First-principles data

r²SCAN+rVV10 gives Rb2Ac2USe6 (C2/m) an avg. Bader charge (Rb) of 0.81 e, an avg. Bader charge (Ac) of 2.00 e, an avg. Bader charge (U) of 2.02 e and an avg. Bader charge (Se) of -1.27 e. r²SCAN+U gives RbLuFeO3 (Cmcm) an iron 3d occupation number per atom of 6.2, a band center ε_3d − E$_{VBM}$ of occupied Fe states of -4.18 eV, an oxygen 2p occupation number per atom of 5.1 and a band center ε_2p − E$_{VBM}$ of occupied O states of -3.61 eV.